DFT results

[hybrid DFT (HSE06)] lead gallium iodide (PbGa₂I₆) in R3: calculated E_g^dir = 2.88 eV, bandgap calculated with spin–orbit coupling (SOC) = 2.35 eV, calculated direct band gap with SOC = 2.44 eV
[hybrid DFT (HSE06)] CuInF5 in C2/c: calculated E_g^dir = 4.96 eV